Computed values

Formula	Case	Method	Remark	O 1s BE shift (initial state only) vs. mean O BE of the defect-free film [eV]	O 1s binding energy shift without final-state effects, relative to the same atom in the absence of the defect [eV]
a-InGaZnO₄ cooled at a rate of 3 × 10¹² K/s	O atom (bonded to 1 In and 2 Ga; 2.94 Å from the defect) at an O vacancy (charge 0; the missing O was bonded to 1 In, 1 Ga and 2 Zn; nearest metals Ga at 1.7 Å, Zn at 1.7 Å, In at 2.6 Å, Zn at 2.8 Å and Ga at 3.7 Å)	DFT (r2SCAN)	not checked against measurements; a learned potential made the glass; with the core hole its sign may differ	0.55	-0.03
amorphous In-Ga-Zn oxide (In:Ga:Zn = 1:1:2)	O atom (bonded to 2 In and 2 Zn; 3.58 Å from the defect) at interstitial H (charge -1; as a hydroxyl; nearest metals Zn at 2.6 Å, Zn at 2.6 Å, Ga at 2.6 Å, Ga at 2.6 Å and In at 2.9 Å)	DFT (r2SCAN)	not checked against measurements; a learned potential made the glass; metals trap two of the electrons, and in HSE06 such forms are almost never as stable as charge +1; includes a lasting rearrangement of the glass; without the cell's charged background, about 0.2 eV higher per unit of positive charge; with the core hole its sign may differ	0.01	-0.09
a-In–Ga–Zn–O with cation ratio In:Ga:Zn = 1:3:2	O atom (bonded to 3 Ga and 1 Zn; 3.20 Å from the defect) at an O vacancy (charge 0; the missing O was bonded to 1 Ga and 3 Zn; nearest metals Zn at 1.4 Å, Ga at 1.6 Å, Zn at 2.0 Å, Zn at 2.0 Å and Ga at 3.1 Å)	DFT (r2SCAN)	not checked against measurements; a learned potential made the glass; with the core hole its sign may differ	0.64	-0.20
a-In–Ga–Zn–O with cation ratio In:Ga:Zn = 4:2:3	O atom (bonded to 3 In and 1 Ga; 3.94 Å from the defect) at an O vacancy holding two H (charge 0; as two H on metals; the missing O was bonded to 4 In; nearest metals In at 2.1 Å, In at 2.2 Å, In at 2.6 Å, In at 2.6 Å and In at 3.3 Å)	DFT (r2SCAN)	not checked against measurements; a learned potential made the glass; with the core hole its sign may differ	0.44	0.22
a-In–Ga–Zn–O with cation ratio In:Ga:Zn = 5:1:6	O atom (bonded to 2 In, 1 Ga and 1 Zn; 3.35 Å from the defect) at an O vacancy (charge 0; the missing O was bonded to 1 In, 1 Ga and 1 Zn; nearest metals Zn at 1.5 Å, Ga at 1.7 Å, In at 2.7 Å, Zn at 3.2 Å and Zn at 3.4 Å)	DFT (r2SCAN)	not checked against measurements; a learned potential made the glass; it may ionize in a larger cell; with the core hole its sign may differ	-0.28	-0.40
amorphous Ga-Zn oxide (Ga:Zn = 5:1)	O atom (bonded to 2 Ga and 1 Zn; 3.22 Å from the defect) at an O vacancy (charge 0; the missing O was bonded to 2 Ga and 2 Zn; nearest metals Ga at 1.5 Å, Ga at 1.7 Å, Zn at 2.5 Å, Zn at 2.6 Å and Ga at 3.3 Å)	DFT (r2SCAN)	not checked against measurements; a learned potential made the glass; with the core hole its sign may differ	-0.17	0.00
a-In–Ga–Zn–O with cation ratio In:Ga:Zn = 3:1:2	O atom (bonded to 4 In; 3.30 Å from the defect) at interstitial H (charge +1; as a hydroxyl; nearest metals Zn at 2.3 Å, Zn at 2.5 Å, Zn at 2.5 Å, In at 2.6 Å and In at 2.7 Å)	DFT (r2SCAN)	not checked against measurements; a learned potential made the glass; without the cell's charged background, about 0.2 eV higher per unit of positive charge; with the core hole its sign may differ	0.32	0.03
a-In–Ga–Zn–O with cation ratio In:Ga:Zn = 10:1:1	O atom (bonded to 4 In; 3.99 Å from the defect) at interstitial H (charge -1; as H on metal; nearest metals Zn at 1.8 Å, In at 2.0 Å, In at 2.1 Å, Zn at 3.2 Å and In at 3.3 Å)	DFT (r2SCAN)	not checked against measurements; a learned potential made the glass; usually not the lowest form at this charge; without the cell's charged background, about 0.2 eV higher per unit of positive charge; with the core hole its sign may differ	0.16	-0.15
a-In–Ga–Zn–O with cation ratio In:Ga:Zn = 2:2:1	O atom (bonded to 1 In, 2 Ga and 1 Zn; 3.40 Å from the defect) at interstitial H (charge -1; as a hydroxyl; nearest metals Ga at 2.4 Å, Zn at 2.4 Å, Ga at 2.6 Å, In at 2.8 Å and Zn at 2.9 Å)	DFT (r2SCAN)	not checked against measurements; a learned potential made the glass; it may ionize in a larger cell; metals trap two of the electrons, and in HSE06 such forms are almost never as stable as charge +1; without the cell's charged background, about 0.2 eV higher per unit of positive charge; with the core hole its sign may differ	0.79	0.17